Simulation summary

When triclinic BaFeC₂O₆ [P-1] is calculated with r2SCAN+U shifted to the HSE06 gap, the refractive index at 589 nm (perpendicular to the ab plane) is 1.61, the refractive index at 589 nm (at 14° from a) is 1.81 and the refractive index at 589 nm (at 44° from b) is 1.81.
When tetragonal ThPoO [P4/nmm] is calculated with r2SCAN shifted to the HSE06 gap + SOC, the refractive index at 589 nm (across c) is 3.73 and the refractive index at 589 nm (along c) is 3.41.
We ran r2SCAN+rVV10 shifted to the HSE06 gap on monoclinic Zn₂CaCs₂S₄ [C2/m] and found that its refractive index at 589 nm (along c) is 2.14, its refractive index at 589 nm (along b) is 2.18 and its refractive index at 589 nm (perpendicular to the bc plane) is 2.20.
When Ac2SiCl2 [P-3m1] is calculated with r2SCAN+rVV10 shifted to the HSE06 gap, the refractive index at 589 nm (across c) is 2.59 and the refractive index at 589 nm (along c) is 3.30.
We ran r2SCAN+rVV10 shifted to the HSE06 gap on tetragonal HgAg₂SiSe₄ [I-42m] and found that its refractive index at 589 nm (across c) is 3.17 and its refractive index at 589 nm (along c) is 3.04.
We ran r2SCAN shifted to the HSE06 gap on tetragonal SnZnSi₄O₁₀ [P4/ncc] and found that its refractive index at 589 nm (across c) is 1.80 and its refractive index at 589 nm (along c) is 1.75.
We ran r2SCAN+rVV10 shifted to the HSE06 gap on rhombohedral AgRb₃Se₂ [R-3c] and found that its refractive index at 589 nm (across c) is 1.92 and its refractive index at 589 nm (along c) is 2.19.
When orthorhombic ZnY₂S₄ [Pnma] is calculated with r2SCAN shifted to the HSE06 gap, the refractive index at 589 nm (along a) is 2.41, the refractive index at 589 nm (along b) is 2.43 and the refractive index at 589 nm (along c) is 2.41.
When monoclinic Co(NO₃)₂·2H₂O [P2₁/c] is calculated with r2SCAN+U+rVV10 shifted to the HSE06 gap, the refractive index at 589 nm (nearly perpendicular to the ab plane) is 1.57, the refractive index at 589 nm (along b) is 1.72 and the refractive index at 589 nm (at 5° from a) is 1.82.
When triclinic Ag₂HF₃ [P-1] is calculated with r2SCAN shifted to the HSE06 gap, the refractive index at 589 nm (at 31° from c) is 1.71, the refractive index at 589 nm (at 32° from a) is 1.77 and the refractive index at 589 nm (at 13° from b) is 1.82.
When dittmarite-type KMgPO₄·H₂O is calculated with r2SCAN shifted to the HSE06 gap, the refractive index at 589 nm (along a) is 1.57, the refractive index at 589 nm (along b) is 1.56 and the refractive index at 589 nm (along c) is 1.57.
We ran r2SCAN+U+rVV10 shifted to the HSE06 gap on K3AgMnCl6 [R-3c] and found that its refractive index at 589 nm (across c) is 1.72 and its refractive index at 589 nm (along c) is 1.75.
When orthorhombic WLaN₃ [Pmc2₁] is calculated with r2SCAN shifted to the HSE06 gap, the refractive index at 589 nm (along a) is 4.06, the refractive index at 589 nm (along b) is 3.64 and the refractive index at 589 nm (along c) is 3.31.
We ran r2SCAN shifted to the HSE06 gap on SrMgSbF [P4/nmm] and found that its refractive index at 589 nm (across c) is 3.03 and its refractive index at 589 nm (along c) is 2.82.
We ran r2SCAN+rVV10 shifted to the HSE06 gap on monoclinic ThBaCs₂Se₄ [P2/m] and found that its refractive index at 589 nm (at 38° from c) is 2.25, its refractive index at 589 nm (along b) is 2.35 and its refractive index at 589 nm (at 21° from a) is 2.38.
We ran r2SCAN+U shifted to the HSE06 gap on orthorhombic Fe₂Cs₂P₃O₈F₇ [Aea2] and found that its refractive index at 589 nm (along a) is 1.59, its refractive index at 589 nm (along b) is 1.59 and its refractive index at 589 nm (along c) is 1.55.
When triclinic C₂₀H₁₆Cl₂N₂O₄Zn₂ [P-1] is calculated with r2SCAN+rVV10 shifted to the HSE06 gap, the refractive index at 589 nm (at 13° from c) is 1.58, the refractive index at 589 nm (at 38° from a) is 1.93 and the refractive index at 589 nm (at 44° from b) is 1.94.
When RhPSe [Pca21] is calculated with r2SCAN shifted to the HSE06 gap, the refractive index at 589 nm (along a) is 4.91, the refractive index at 589 nm (along b) is 5.21 and the refractive index at 589 nm (along c) is 4.87.
We ran r2SCAN+rVV10 shifted to the HSE06 gap on C33H34BLiN2O6 [P1] and found that its refractive index at 589 nm (at 36° from c) is 1.63, its refractive index at 589 nm (at 51° from b) is 1.81 and its refractive index at 589 nm (at 35° from a) is 1.84.
We ran r2SCAN shifted to the HSE06 gap on hexagonal Y₃LiGeS₇ [P6₃] and found that its refractive index at 589 nm (across c) is 2.65 and its refractive index at 589 nm (along c) is 2.69.
We ran r2SCAN+rVV10 shifted to the HSE06 gap on triclinic GeTeCl [P-1] and found that its refractive index at 589 nm (at 20° from c) is 2.81, its refractive index at 589 nm (at 56° from b) is 2.89 and its refractive index at 589 nm (at 38° from a) is 3.38.
We ran r2SCAN+rVV10 shifted to the HSE06 gap on monoclinic K₂Ge₃Cl₈ [C2/m] and found that its refractive index at 589 nm (at 5° from a) is 1.98, its refractive index at 589 nm (along b) is 2.00 and its refractive index at 589 nm (nearly perpendicular to the ab plane) is 2.03.
We ran r2SCAN+U shifted to the HSE06 gap on Sr3Co2RhO9 [C2] and found that its refractive index at 589 nm (along b) is 2.64, its refractive index at 589 nm (at 41° from a) is 2.95 and its refractive index at 589 nm (at 40° from c) is 3.29.
When C6H10CdN4O8S2 [P21/c] is calculated with r2SCAN+rVV10 shifted to the HSE06 gap, the refractive index at 589 nm (along c) is 1.58, the refractive index at 589 nm (perpendicular to the bc plane) is 1.73 and the refractive index at 589 nm (along b) is 1.75.
When monoclinic Bi₂Ac₅O₁₀Cl [C2/m] is calculated with r2SCAN shifted to the HSE06 gap, the refractive index at 589 nm (at 5° from c) is 2.05, the refractive index at 589 nm (along b) is 2.09 and the refractive index at 589 nm (nearly perpendicular to the bc plane) is 2.10.
When MnTa2S6 [C2/m] is calculated with r2SCAN+rVV10 shifted to the HSE06 gap, the refractive index at 589 nm (at 3° from b) is 3.16, the refractive index at 589 nm (at 4° from a) is 3.18 and the refractive index at 589 nm (nearly perpendicular to the ab plane) is 3.70.
When monoclinic RbHSO₄ [P2₁/c] is calculated with r2SCAN shifted to the HSE06 gap, the refractive index at 589 nm (at 48° from a) is 1.51, the refractive index at 589 nm (along b) is 1.53 and the refractive index at 589 nm (at 29° from c) is 1.55. In experiments on RbHSO4 (P21/c), the refractive index is 1.473 (at 589 nm, only one index listed).
We ran r2SCAN shifted to the HSE06 gap on monoclinic GaRbCs₂O₃ [C2/m] and found that its refractive index at 589 nm (at 32° from a) is 1.77, its refractive index at 589 nm (along b) is 1.81 and its refractive index at 589 nm (at 48° from c) is 1.83.
When rhombohedral RaSeF₆ [R-3m] is calculated with r2SCAN shifted to the HSE06 gap, the refractive index at 589 nm (across c) is 1.73 and the refractive index at 589 nm (along c) is 1.75.
We ran r2SCAN shifted to the HSE06 gap on rhombohedral VBi₂AgO₆ [R3] and found that its refractive index at 589 nm (across c) is 2.96 and its refractive index at 589 nm (along c) is 2.51.
We ran r2SCAN+rVV10 shifted to the HSE06 gap on monoclinic C₁₀H₂₂N₂O₄Zn [C2/c] and found that its refractive index at 589 nm (along b) is 1.57, its refractive index at 589 nm (at 39° from a) is 1.58 and its refractive index at 589 nm (at 32° from c) is 1.63.
We ran r2SCAN shifted to the HSE06 gap on tetragonal Pt₄Zr₂HfSb₄ [I-42m] and found that its refractive index at 589 nm (across c) is 5.34 and its refractive index at 589 nm (along c) is 5.21.